crystal & space group & method & result \\
\hline
Sn9Ta7Ti11C12 & P31m, #157 & r²SCAN & mass per unit volume 8.82 g/cc; formation energy ΔEcp relative to the most competing phases 19 meV/atom; atomisation energy per atom 6.55 eV/atom; density of states at the Fermi level 0.41 per eV per atom \\
Sr4O3F2 & R-3m, #166 & r²SCAN & atomic volume 16.9 Å³/atom \\